Simulation summary

| formula | symmetry | system | method | remark | result |
|---|---|---|---|---|---|
| LaHCl2 | R3m | neutral Cl vacancy (site 1 of 2), 28-atom cell | rVV10 | - | net magnetic moment of the simulation cell (spin only) 1 μB; maximum site-projected spin moment 0.068 μB |
| MoOBr4 | I4 | oxygen-site fluorine, site fraction 1/5 | r²SCAN+rVV10 | - | lattice parameter a 8.930 angstrom; c-axis lattice parameter 3.865 angstrom; average nearest-neighbor distance at the doped site 2.019 angstrom; relative change in mean atomic volume -0.695 % |
| Nb5WMn4 | P4/mmm | - | MACE-MPA-0 (machine-learned potential) | - | mean atomic volume 15.0 Å³ per atom |
| Zr4C3O | Cmmm | neutral vacant carbon site (site 2 of 2), relative to the pure elements, supercell of 32 atoms | DFT-r2SCAN | - | E_form 1.65 eV |
| ordered ZrSnS1.5Se2.5 | P3m1 | neutral tin-on-sulfur antisite (site 3 of 3), relative to the pure elements, supercell of 36 atoms | r²SCAN+rVV10 | - | E_form 4.19 eV |
| ordered Sc2LiAl1.5Ga0.5 | Amm2 | - | DFT-r2SCAN | - | crystallographic density D_x 2.861 g/cm³; mean nearest-neighbour distance 2.735 angstrom; lattice parameter a 4.228 angstrom; lattice parameter b 9.739 angstrom; c-axis lattice parameter 9.709 angstrom; average distance between Ga and its 9 nearest neighbours 2.818 angstrom |
| Sc5BiSe4 | Immm | neutral vacant scandium site (site 3 of 3), 30-atom simulation cell | DFT-r2SCAN | - | electronic density of states near the Fermi level (within about 0.4 eV) 0.534 states/eV per atom |
| Ruddlesden-Popper K3Ni2F7 | - | - | r²SCAN+rVV10 | not the ground state | maximum site-projected spin moment 1.770 μB |
| Nb4Co3PtGe4 | Pm | - | DFT-PBEsol | - | electronic density of states near the Fermi level (within about 0.4 eV) 0.603 states/eV per atom; mixing enthalpy with respect to Pnma NbCoGe and Pnma NbPtGe -0.471 meV atom⁻¹ |
| LaScCu4 | P6/mmm | - | HISS | - | calculated bandgap 0.00 eV |
| Ca2Au3Bi | P6/mmm | calcium-site zirconium (next to 12 Au and 2 Ca), site fraction 1/12 | TM | doubtful: it includes the strain energy of another functional's geometry | substitution energy E_sub 0.43 eV |
| (11-20) ordered ZrSb0.5P0.5 surface | P6_3/mmc | film thickness 5.7 Å | DFT-HSE06 | doubtful: it includes the strain energy of another functional's geometry | surface energy σ 1.56 J m⁻² |